Calculated properties

vapor-phase ligand metathesis of IrCl3 with SiH(CH3)3 giving IrHCl2 and SiCl(CH3)3 by PW6B95-D3(BJ)//ωB97X-D3(BJ) (remark: not checked against measurements; strong spin-orbit coupling is left out) -> transition-state enthalpy at 298 K (relative to the separated reactants, triplet path, step 2 of 2) -89.8 kJ/mol
gas-phase ligand exchange NbCp(CO)4 + AlH3 → NbH(CO)4 + AlH2Cp by PW6B95-D3(BJ)//ωB97X-D3(BJ) (remark: not checked against measurements) -> transition-state enthalpy at 298 K (relative to the separated reactants, singlet path, step 1 of 2) 47.8 kJ/mol
vapor-phase ligand metathesis of Ta(CH3)3Cl2 with Ga(CH3)3 giving Ta(CH3)4Cl and Ga(CH3)2Cl by r²SCAN-D4//ωB97X-D3(BJ) (remark: not checked against measurements; a lower saddle may exist) -> transition-state enthalpy at 298 K (relative to the separated reactants, singlet path, step 1 of 2) 11.7 kJ/mol
gas-phase ligand exchange Ni(CH2CHCH2)Cp + SiH2I2 → NiCpI + SiH2ICH2CHCH2 by PW6B95-D3(BJ)//ωB97X-D3(BJ) (remark: not checked against measurements; part of the path wasn't followed, so the barrier may be higher) -> transition-state enthalpy at 298 K (relative to the separated reactants, singlet path, step 1 of 2) 72.9 kJ/mol
gas-phase ligand exchange Pt(acac)2 + SiCl4 → Pt(acac)Cl + SiCl3OC(CH3)(CHC(CH3)(O)), acac: acetylacetonate by r²SCAN-D4//ωB97X-D3(BJ) (remark: not checked against measurements) -> transition-state enthalpy at 298 K (relative to the separated reactants, singlet path, step 2 of 2) 76.6 kJ/mol
gas-phase proton-transfer reaction GeCl(NH2)3 + NH3 → Ge(NH2)4 + HCl by PBE0-D3(BJ)//ωB97X-D3(BJ) (remark: the same calculation in ωB97M-V missed its lab check on activation energies) -> transition-state enthalpy at 298 K (relative to the separated reactants, singlet path, step 1 of 2) 16.8 kJ/mol
reaction Ni(C3H5)(C5H5) + BCl3 → NiCl(C5H5) + BCl2CH2CHCH2 in the gas phase by PW6B95-D3(BJ)//ωB97X-D3(BJ) (remark: not checked against measurements; spin-contaminated) -> transition-state enthalpy at 298 K (relative to the separated reactants, singlet path, step 1 of 2) 33.9 kJ/mol
gas-phase insertion reaction of SiF2 with CoCl2 giving Co(SiClF2)Cl by PW6B95-D3(BJ)//ωB97X-D3(BJ) (remark: the same calculation in ωB97M-V missed its lab check on activation energies) -> transition-state enthalpy at 298 K (relative to the separated reactants, quartet path, step 2 of 2) -87.6 kJ/mol
vapor-phase ligand metathesis of Rh(CH2CHCH2)(CO)2 with SiCl(CH3)3 giving RhCl(CO)2 and Si(CH2CHCH2)(CH3)3 by PBE0-D3(BJ)//ωB97X-D3(BJ) (remark: not checked against measurements) -> transition-state enthalpy at 298 K (relative to the separated reactants, singlet path, step 1 of 2) 106.5 kJ/mol
gas-phase ligand exchange Co(Me-amd)2 + Al(CH3)3 → Co(Me-amd)(CH3) + Al(Me-amd)(CH3)2, Me-amd: N,N'-dimethylacetamidinate by ωB97M-V//ωB97X-D3(BJ) (remark: not checked against measurements) -> transition-state enthalpy at 298 K (relative to the separated reactants, quartet path, step 2 of 2) -77.7 kJ/mol
gas-phase protolysis Ru(CH2CHCH2)2(cod) + HCl → Ru(CH2CHCH2)(cod)Cl + CH3CHCH2, cod: 1,5-cyclooctadiene by PW6B95-D3(BJ)//ωB97X-D3(BJ) (remark: the same calculation in ωB97M-V missed its lab check on activation energies) -> transition-state enthalpy at 298 K (relative to the separated reactants, singlet path, step 1 of 2) 52.9 kJ/mol
gas-phase protolysis Ru(CH2CHCH2)2(cod) + HI → Ru(CH2CHCH2)(cod)I + CH3CHCH2, cod: 1,5-cyclooctadiene by ωB97M-V//ωB97X-D3(BJ) (remark: this method missed its lab check on activation energies) -> transition-state enthalpy at 298 K (relative to the separated reactants, singlet path, step 2 of 2) 28.3 kJ/mol
the gas-phase oxidative addition Mo(CH2CHCHCH2)2 + CH4 → MoH(CH2CHCHCH2)2(CH3) by PW6B95-D3(BJ)//ωB97X-D3(BJ) (remark: the same calculation in ωB97M-V missed its lab check on activation energies; one step's saddle wasn't found in DFT) -> transition-state enthalpy at 298 K (relative to the separated reactants, singlet path, step 2 of 2) 13.3 kJ/mol
gas-phase protolysis Pt(CH3)3Cp + HI → Pt(CH3)2CpI + CH4 by r²SCAN-D4//ωB97X-D3(BJ) (remark: the same calculation in ωB97M-V missed its lab check on activation energies) -> transition-state enthalpy at 298 K (relative to the separated reactants, singlet path, step 1 of 2) 74.0 kJ/mol
gas-phase ligand exchange Ta((CH3)3CN)(N(CH3)2)3 + BCl3 → Ta((CH3)3CN)(N(CH3)2)2Cl + BCl2N(CH3)2 by PW6B95-D3(BJ)//ωB97X-D3(BJ) (remark: not checked against measurements) -> transition-state enthalpy at 298 K (relative to the separated reactants, singlet path, step 2 of 2) -145.8 kJ/mol
vapor-phase ligand metathesis of TaI5 with BCl3 giving TaClI4 and BCl2I by r²SCAN-D4//ωB97X-D3(BJ) (remark: not checked against measurements) -> transition-state enthalpy at 298 K (relative to the separated reactants, singlet path, step 2 of 2) 22.8 kJ/mol
gas-phase ligand exchange Ru(acac)2(CO)2 + BH3 → RuH(acac)(CO)2 + BH2OC(CH3)(CHC(CH3)(O)), acac: acetylacetonate by PW6B95-D3(BJ)//ωB97X-D3(BJ) (ωB97X-V for some structures) (remark: not checked against measurements) -> transition-state enthalpy at 298 K (relative to the separated reactants, singlet path, step 1 of 2) -28.8 kJ/mol
vapor-phase ligand metathesis of IrF6 with In(CH3)3 giving Ir(CH3)F5 and In(CH3)2F by r²SCAN-D4//ωB97X-D3(BJ) (remark: not checked against measurements; DFT didn't confirm the whole path; strong spin-orbit coupling is left out) -> transition-state enthalpy at 298 K (relative to the separated reactants, quartet path, step 2 of 2) -82.0 kJ/mol
the gas-phase ligand exchange Ru(CH3)Cp(CO)2 + AlCl3 → Ru(CH3)Cl(CO)2 + AlCpCl2 by PBE0-D3(BJ)//ωB97X-D3(BJ) (remark: not checked against measurements; a lower saddle may exist) -> transition-state enthalpy at 298 K (relative to the separated reactants, singlet path, step 1 of 2) 46.1 kJ/mol
oxygen-transfer redox reaction RhH(PF3)3(g) + N2O(g) → RhH(O)(PF3)3(g) + N2(g) by PW6B95-D3(BJ)//ωB97X-D3(BJ) (remark: the same calculation in ωB97M-V missed its lab check on activation energies; a far lower saddle may exist) -> transition-state enthalpy at 298 K (relative to the separated reactants, triplet path, step 2 of 2) 178.5 kJ/mol
gas-phase proton-transfer reaction PtF6 + CH3CH2OH → Pt(CH3CH2O)F5 + HF by ωB97M-V//ωB97X-D3(BJ) (remark: this method missed its lab check on activation energies; strong spin-orbit coupling is left out) -> transition-state enthalpy at 298 K (relative to the separated reactants, triplet path, step 1 of 2) -76.3 kJ/mol
gas-phase ligand exchange Ru(MeCp)2 + Al(CH3)3 → Ru(MeCp)(CH3) + Al(MeCp)(CH3)2 by PW6B95-D3(BJ)//ωB97X-D3(BJ) (remark: not checked against measurements; one step's saddle wasn't found in DFT) -> transition-state enthalpy at 298 K (relative to the separated reactants, singlet path, step 1 of 2) 127.0 kJ/mol
gas-phase proton-transfer reaction Ta(OH)3Br2 + H2O → Ta(OH)4Br + HBr by PW6B95-D3(BJ)//ωB97X-D3(BJ) (remark: the same calculation in ωB97M-V missed its lab check on activation energies) -> transition-state enthalpy at 298 K (relative to the separated reactants, singlet path, step 2 of 2) -12.6 kJ/mol
the gas-phase ligand exchange Rh(CH2CHCH2)(CO)2 + GeH4 → RhH(CO)2 + GeH3CH2CHCH2 by PBE0-D3(BJ)//ωB97X-D3(BJ) (remark: not checked against measurements) -> transition-state enthalpy at 298 K (relative to the separated reactants, singlet path, step 2 of 2) 57.3 kJ/mol